DFT results

SnSi7C8 (space group Cm), -4.5% axial strain in the [001] direction / PET-OMat-S (machine-learned potential) / energy relative to the unstrained cell: 28.30 meV/atom / uniaxial stress, positive in tension: -18.12 GPa